DFT results

HSE06 predicts that lanthanum lutetium scandium telluride (LaLuSc2Te6) (space group #36) has an energy of formation of -1.57 eV/atom.
r2SCAN gives indium oxide (In3O) (space group #166) an energy of formation of -0.74 eV/atom.
r2SCAN predicts that Li2ScTiB6 (space group P2/m) has an energy of formation of -0.63 eV/atom.
r2SCAN predicts that MoBO3 (space group #182) has an energy of formation of -2.10 eV/atom.
r2SCAN predicts that rubidium bismuth fluoride (RbBiF4) (space group #62) has an energy of formation of -2.77 eV/atom.
r2SCAN predicts that mercury niobium oxide (HgNb2O6) (space group #60) has an energy of formation of -2.34 eV/atom.
r2SCAN predicts that AuOCl (space group #148) has an energy of formation of -0.29 eV/atom.
HSE06 gives mercury molybdenum oxide (Hg2MoO4) (space group #7) an energy of formation of -1.19 eV/atom.